Computed values

Within rev-vdW-DF2//r2SCAN+rVV10, the removal of one surface atom as GeCl(g) on mixed H/Cl-terminated Ge(110), made from the one-H-per-top-Ge-atom surface by replacing 4.4 H per nm² with Cl (1.36 nm² cell) (remark: not checked against measurements; an upper bound) is found to have a removal energy of the most easily removed site found, with surface species providing any ligands of 3.67 eV.
The removal of one surface atom as SnBr4(g) on hydroxylated rutile SnO2 (110) surface (4.7 terminal OH/nm², 4.7 bridging OH/nm²) after Br substitution of 9.3 OH/nm² (1.29 nm² cell) was studied in HSE06//r2SCAN+rVV10 (remark: not checked against measurements; an upper bound; its electronic state is in doubt; sensitive to the slab's thickness), where its removal energy of the most easily removed site found, with surface species providing any ligands equals 0.57 eV.
Within HSE06//r2SCAN+rVV10, the removal of one surface atom as PO(g) on initially bare InP(110), after adsorbing 0.7 O per nm² (1.47 nm² cell) (remark: not checked against measurements; an upper bound; this coverage is unstable against its neighbours, or a lower structure was missed) is found to have a removal energy of the most easily removed site found, with surface species providing any ligands of 3.14 eV.
Within rev-vdW-DF2//r2SCAN+rVV10, the removal of one surface atom as TiF4(g) on initially bare tetragonal SrTiO3(001), SrO-ended, after replacing 2.5 O per nm² by 2 F each (1.21 nm² cell) (remark: not checked against measurements; an upper bound) is found to have a removal energy of the most easily removed site found, with surface species providing any ligands of 8.11 eV.